DFT results

Compound & System & Method & Remark & Log10 of the rate constant of the reaction from the adsorbed state in s⁻¹ (250 °C) \\
\hline
amorphous SiO$_2$ with 4.1 OH/nm² & reaction O-H* + Mo(C6H6)2 → O-Mo(C6H6)(C6H6·H)* at a full inhibitor layer of acetic acid (bound by AcOH + OH* → C2H3O2* + H2O; 3.4 per nm²), supercell area 1.45 nm², p$_{gas}$ = 10 Pa & transition-state theory on optB88-vdW//r2SCAN+rVV10 & not checked against measurements; one patch of a glass that a learned potential made; the slab has a lower form; with estimated vibrations & -11.4 \\
amorphous Si$_3$N$_4$, surface groups: 4.3 NH$_2$/nm² + 4.3 NH/nm² & reaction [C5H7O2]* + Hf(NEtMe)4 → NEtMe* + [C5H7O2]Hf(NEtMe)3 (Hf(NEtMe)4 = tetrakis(ethylmethylamido)hafnium) at a full inhibitor layer of acetylacetone (enol) (bound by Hacac + NH2* → C5H7O2* + NH3; 3.4 per nm²), less one molecule per cell,, supercell area 1.16 nm², p$_{gas}$ = 10 Pa & transition-state theory on HSE06-D3(BJ)//r2SCAN+rVV10 & not checked against measurements; crowded by its periodic images; from a constrained structure, not a true saddle; its edge-sharing tetrahedra may be unusually reactive; one patch of a glass that a learned potential made; the slab has a lower form; with estimated vibrations & -28.0 \\
amorphous Al2O3 with 7.2 OH per nm² & reaction O-H* + Ru(C6H6)(chd) → O-Ru(chd)(C6H6·H)* (Ru(C6H6)(chd) = (benzene)(1,3-cyclohexadiene)ruthenium), 1.11 nm² cell, gas at 10 Pa & transition-state theory on rev-vdW-DF2//r2SCAN+rVV10 & this method missed its lab check on sticking probabilities; a lower path may exist; includes a surface proton's move; one patch of a glass that a learned potential made; the slab has a lower form; with estimated vibrations & -7.4 \\
amorphous HfO$_2$ with 6.7 OH/nm² & reaction [C2H5S]* + Hf(NMe2)4 → NMe2* + [C2H5S]Hf(NMe2)3 (Hf(NMe2)4 = tetrakis(dimethylamido)hafnium) at a full inhibitor layer of ethanethiol (bound by EtSH + OH* → C2H5S* + H2O; 3.3 per nm²), less one molecule per cell,, supercell area 1.19 nm², p$_{gas}$ = 10 Pa & transition-state theory on rev-vdW-DF2//r2SCAN+rVV10 & not checked against measurements; an unconfirmed saddle; one patch of a glass that a learned potential made; with estimated vibrations & 0.0 \\